Computed values

DFT-r2SCAN run on orthorhombic Ca3Ag9In2 (space group Immm, No. 71) finished: ⟨V_Bader⟩(Ca) = 15.1 Å^3, ⟨V_Bader⟩(Ag) = 24.0 Å^3, ⟨V_Bader⟩(In) = 23.6 Å^3
DFT-r2SCAN run on tetragonal BaAu6Si2 (space group P4/mmm, No. 123) finished: ⟨V_Bader⟩(Ba) = 23.3 Å^3, ⟨V_Bader⟩(Au) = 20.4 Å^3, ⟨V_Bader⟩(Si) = 15.9 Å^3
DFT-r2SCAN run on monoclinic Ag7In2Sn2 (space group C2/m, No. 12) finished: ⟨V_Bader⟩(Ag) = 19.9 Å^3, ⟨V_Bader⟩(In) = 21.3 Å^3, ⟨V_Bader⟩(Sn) = 24.9 Å^3
r²SCAN+rVV10 run on triclinic C14H20N6NiS4 (space group P-1, No. 2) finished: ⟨V_Bader⟩(Ni) = 13.1 Å^3, ⟨V_Bader⟩(C) = 9.9 Å^3, ⟨V_Bader⟩(N) = 17.7 Å^3, ⟨V_Bader⟩(H) = 5.8 Å^3, ⟨V_Bader⟩(S) = 27.2 Å^3